Calculated properties

Task: estimate the r2SCAN+U shifted to the HSE06 gap result for Na2ZnMnO4 [P2/m].
Answer: static refractive index n(0) 2.08, optical dielectric constant 4.33, n at 589 nm 2.18, birefringence in the long-wavelength limit 0.240, birefringence Δn at 589 nm 0.295 and E_onset (direct absorption, α = 1/μm) 2.99 eV

Q: What does r2SCAN give for U2MnC3 [Immm]?
A: The nearest-neighbour bond length d(Mn–C) is 1.90 angstrom and the nearest-neighbour bond length d(U–C) is 2.34 angstrom.

Q: What does r2SCAN+U shifted to the HSE06 gap give for GdCrSO6 [P-31c]?
A: The E_onset (direct absorption, α = 1/μm) is 4.69 eV, the theoretical onset–gap separation (E_onset − E_gap) is 0.07 eV, the E_onset (direct absorption, α = 10/μm) is 5.33 eV, the α_dir(589 nm) is 0.00 per μm and the ideal solar cell efficiency for a 0.5 μm thick absorber with direct absorption only is 0.0 %.

Task: estimate the r2SCAN+rVV10 result for C10H14Cl6Ga2S2 [C2/c].
Answer: principal component of the electric field gradient at the gallium site 3.53 ×10²¹ V/m², gallium electric field gradient (EFG) asymmetry parameter 0.40, unsigned quadrupole coupling constant (QCC) of Ga 14.6 MHz, position of the highest-frequency peak in the gallium NQR spectrum 7.49 MHz, principal component of the electric field gradient at the sulfur site -17.2 ×10²¹ V/m² and sulfur electric field gradient (EFG) asymmetry parameter 0.66

Q: What does r2SCAN give for SrCaPd2Al4 [Amm2]?
A: The elastic modulus c44 is 30.5 GPa, the elastic modulus c55 is 29.4 GPa and the elastic modulus c66 is 62.0 GPa.

Task: estimate the r2SCAN+rVV10 result for Pb4HgBr8 [C2/m].
Answer: average Pb Bader charge 1.21 e, average Hg Bader charge 0.01 e and average Br Bader charge -0.61 e

Q: What does r2SCAN give for Sc4Ga2CN [P-3m1]?
A: The elastic modulus c11 is 209 GPa, the elastic modulus c12 is 61.9 GPa, the elastic modulus c13 is 49.1 GPa, the elastic modulus c33 is 213 GPa, the elastic modulus c44 is 67.7 GPa and the elastic modulus c14 is -1.9 GPa.

Q: What does r2SCAN+rVV10 shifted to the HSE06 gap give for C17H15BrO2 [P21]?
A: The n(589 nm) nearly ⊥ bc is 1.70, the index of refraction for b-polarized light (589 nm) is 1.85 and the refractive index (589 nm, 8° from c) is 2.69.

Task: estimate the r2SCAN result for Nb2V3B6 [Cmmm].
Answer: ħω_p 4.21 eV, rms electron group velocity at EF 4.33 ×10⁵ m/s, ρλ 12.7 ×10⁻¹⁶ Ω m², min. plasma freq. 3.67 eV, Drude plasma energy (maximum over directions) 4.57 eV and figure of merit ρλ along the optimal transport axis 10.4 ×10⁻¹⁶ Ω m²

Task: estimate the r2SCAN+rVV10 result for AsSe2 [P21].
Answer: electron DOS effective mass 0.76 m_0, NC (300 K) 1.6e+19 per cm³, energy difference between the first and second conduction bands 0.36 eV, effective mass (holes) 1.1 m_0, m*_DOS,h 2.8 m_0 and effective valence band density of states (300 K) 1.2e+20 per cm³

Task: estimate the r2SCAN+rVV10 result for V4S9Br4 [P4/nmm].
Answer: average volume per atom 24.6 Å³ per atom

Q: What does r2SCAN give for Ag5Al [Pmmn]?
A: The imaginary part of the interband dielectric function at 3 eV is 5.5 and the imaginary part of the interband dielectric function at 5 eV is 3.6.

Q: What does r2SCAN give for Pd3GeAs [Pmc21]?
A: The CIE L* is 78, the CIELAB a* is 2, the b* value is 1 and the C* is 2.

Q: What does r2SCAN give for α-titanium aluminum carbide 312?
A: The principal component of the electric field gradient at the aluminum site is -4.38 ×10²¹ V/m², the aluminum electric field gradient (EFG) asymmetry parameter is 0.00, the unsigned quadrupole coupling constant (QCC) of Al is 15.5 MHz, the position of the highest-frequency peak in the aluminum NQR spectrum is 4.66 MHz, the principal component of the electric field gradient at the carbon site is 0.48 ×10²¹ V/m² and the carbon electric field gradient (EFG) asymmetry parameter is 0.00.

Task: estimate the r2SCAN result for La2Zn3InGa4 [P-4m2].
Answer: occupation n_5d per La atom 2.3, occupied La 5d band center relative to the Fermi level -2.39 eV, occupation n_4f per La atom 0.2, occupied La 4f band center relative to the Fermi level -1.54 eV, occupation n_3d per Zn atom 9.9 and occupied Zn 3d band center relative to the Fermi level -7.68 eV

Q: What does r2SCAN give for Nb14RuPt [Cmmm]?
A: The imaginary part of the interband dielectric function at 3 eV is 18 and the imaginary part of the interband dielectric function at 5 eV is 17.

Q: What does r2SCAN give for Hf4AuInN2 [P-6m2]?
A: The PDOS(EF) of hafnium 5d orbitals per eV per atom of Hf is 0.45, the PDOS(EF) of gold 5d orbitals per eV per atom of Au is 0.10, the PDOS(EF) of indium 5s orbitals per eV per atom of In is 0.015, the PDOS(EF) of indium 5p orbitals per eV per atom of In is 0.13 and the PDOS(EF) of nitrogen 2p orbitals per eV per atom of N is 0.059.

Q: What does r2SCAN give for CsCd2F6 [P-31m]?
A: The spin polarization of the current is -100 %.

Q: What does r2SCAN+U give for CuMg2WO6 [P1]?
A: The Neel temperature is 7.2 K, the mean-field ordering temperature is 13 K, the Curie–Weiss temperature is -0.093 K, the spin-wave bandwidth is 10 meV, the largest spin-wave velocity is 3.6 km/s and the magnon velocity (minimum) is 0.35 km/s.

Q: What does r2SCAN give for L21 Ru2MnSb?
A: The average volume per atom is 15.0 Å³ per atom.

Q: What does r2SCAN give for HfTcSn [I4/mmm]?
A: The theoretical E_gap is 0.00 eV.

Q: What does r2SCAN+U give for Na2Cu2B12O21 [C2/c]?
A: The mean atoms-in-molecules (AIM) basin volume for Na is 9.3 Å³, the mean atoms-in-molecules (AIM) basin volume for Cu is 10.1 Å³, the mean atoms-in-molecules (AIM) basin volume for B is 1.4 Å³ and the mean atoms-in-molecules (AIM) basin volume for O is 14.8 Å³.

Task: estimate the r2SCAN result for V6GaSi [Pm-3].
Answer: modulus of rigidity 76.7 GPa, Young's modulus 203 GPa, Poisson's ratio 0.32, volumetric mass density 6.39 g/cm3, bulk modulus 193 GPa and elastic anisotropy (universal index) 0.23

Task: estimate the HSE06 result for IrSnAs [P21/c].
Answer: theoretical band gap with SOC 0.00 eV